DFT results

La₃GaSe₂ in Immm, #71
functional: r²SCAN+rVV10
ρ: 6.11 g/cm3
energy above the convex hull of competing phases: 33 meV atom⁻¹
cohesive energy: 5.26 eV/atom
density of states at the Fermi level: 0.31 per eV per atom

Sr₂CuO₃ in Immm, #71
functional: r²SCAN+U
ρ: 5.47 g/cm3
energy above the convex hull of competing phases: -30 meV atom⁻¹